First-principles data

La3Pt4Au2 (space group No. 12), 197Au Mössbauer resonance by DFT (r2SCAN) → quadrupole splitting (Au) 2.72 mm/s, field gradient Vzz (Au) 23.6 ×10²¹ V/m², field gradient's asymmetry (Au) 0.73
Ca2PtAu (space group No. 38), 197Au Mössbauer resonance by DFT (r2SCAN) → quadrupole splitting (Au) 1.94 mm/s, field gradient Vzz (Au) 16.8 ×10²¹ V/m², field gradient's asymmetry (Au) 0.73
NaAuS2 (space group No. 14), 197Au Mössbauer resonance by DFT (r2SCAN) → quadrupole splitting (Au) 2.34 mm/s, field gradient Vzz (Au) 21.9 ×10²¹ V/m², field gradient's asymmetry (Au) 0.22
Sc4Ag3Au (space group No. 123), 197Au Mössbauer resonance by DFT (r2SCAN) → quadrupole splitting (Au) -0.62 mm/s, field gradient Vzz (Au) -5.82 ×10²¹ V/m², field gradient's asymmetry (Au) 0.00
Ba3PtAu (space group C2/m), 197Au Mössbauer spectrum by DFT (r2SCAN) → quadrupole splitting (Au) -0.63 mm/s, field gradient Vzz (Au) -5.91 ×10²¹ V/m², field gradient's asymmetry (Au) 0.02
La4PdAu (space group P4/mcc), 197Au Mössbauer spectrum by DFT (r2SCAN) → quadrupole splitting (Au) 0.38 mm/s, field gradient Vzz (Au) 3.63 ×10²¹ V/m², field gradient's asymmetry (Au) 0.00
BaAu2In (space group No. 62), 197Au Mössbauer resonance by DFT (r2SCAN) → quadrupole splitting (Au) 3.45 mm/s, field gradient Vzz (Au) 28.4 ×10²¹ V/m², field gradient's asymmetry (Au) 0.97
Zr10AuBi6 (space group No. 162), 197Au Mössbauer resonance by DFT (r2SCAN) → quadrupole splitting (Au) 1.51 mm/s, field gradient Vzz (Au) 14.3 ×10²¹ V/m², field gradient's asymmetry (Au) 0.00